crystal; symmetry; system; functional; remark; result
Cu6GaGe; Pmm2; (001) surface, slab: large; RPBE; -; "E_ads(H) from RPBE -0.10 eV; adsorption energy of CH3 calculated with the RPBE functional 0.97 eV; relative adsorption energy Ead(H) − Ead(CH3) at the RPBE level -1.07 eV"
Mn5SiB2; I4/mcm; (001) surface, slab: large; RPBE; -; "E_ads(H) from RPBE -0.42 eV; E_ads(N) from RPBE -1.47 eV; ΔE_H* − ΔE_N* (RPBE) 1.05 eV"
CaN16Tb3Y12; P4/mmm; (100) facet; RPBE; -; "E_ads(H) from RPBE -0.92 eV; E_ads(Cl) from RPBE -3.26 eV; ΔE_H* − ΔE_Cl* (RPBE) 2.34 eV"
AsCo4Fe2Si; P4/mmm; (112) facet; RPBE; relaxed again to a c axis 10% longer than its try's; "E_ads(H) from RPBE -0.58 eV; adsorption energy of OH calculated with the RPBE functional -0.09 eV; relative adsorption energy Ead(H) − Ead(OH) at the RPBE level -0.49 eV"
Hf4N4Zr; I4/m; (001) facet; RPBE; -; "E_ads(H) from RPBE -0.36 eV; adsorption energy of OH calculated with the RPBE functional -1.56 eV; relative adsorption energy Ead(H) − Ead(OH) at the RPBE level 1.20 eV"
Ti6TaC7; R-3; (3-2-12) surface, slab: large; RPBE; -; E_ads(H) from RPBE -0.28 eV
Au3Pt10Zn3; C2/m; (001) facet; RPBE; -; "E_ads(H) from RPBE -0.16 eV; E_ads(S) from RPBE -0.22 eV; ΔE_H* − ΔE_S* (RPBE) 0.06 eV"
La2Pt6Ga; C2/m; (001) surface; RPBE; -; "E_ads(H) from RPBE -0.04 eV; adsorption energy of CH3 calculated with the RPBE functional 1.30 eV; relative adsorption energy Ead(H) − Ead(CH3) at the RPBE level -1.34 eV"
Au2Pt10Zr3; P3m1; (0001) facet; RPBE; -; "E_ads(H) from RPBE -0.21 eV; adsorption energy of OH calculated with the RPBE functional 1.21 eV; relative adsorption energy Ead(H) − Ead(OH) at the RPBE level -1.42 eV"
Ge2LaNi2; I4/mmm; (103) facet; RPBE; -; "E_ads(H) from RPBE 0.00 eV; E_ads(S) from RPBE -1.53 eV; ΔE_H* − ΔE_S* (RPBE) 1.53 eV"
AgTe6Zr3; P-31m; (0001) facet; RPBE; -; "E_ads(H) from RPBE 0.63 eV; adsorption energy of CO calculated with the RPBE functional -0.54 eV; relative adsorption energy Ead(H) − Ead(CO) at the RPBE level 1.17 eV"
HfMg2Ni; Cmcm; (010) facet, slab: large; RPBE; -; "E_ads(H) from RPBE -0.26 eV; adsorption energy of CO calculated with the RPBE functional -0.45 eV; relative adsorption energy Ead(H) − Ead(CO) at the RPBE level 0.18 eV"